Calculated properties

Calculations on a neutral tantalum-on-yttrium antisite in M'-YTaO4 (supercell size: 24 atoms) with PBE yield a largest local magnetic moment (spin contribution) of 0.903 μ_B.
Calculations on a thin (110)-oriented layer of MnCo2Si (manganese cobalt silicide) (thickness ≈ 8 Å) with PBEsol yield a unit-cell parameter a of 3.932 Å, a length of lattice vector b of 5.560 Å, a nearest-neighbor distance averaged over all atoms of 2.349 Å and a thickness excluding van der Waals radii of 6.112 Å.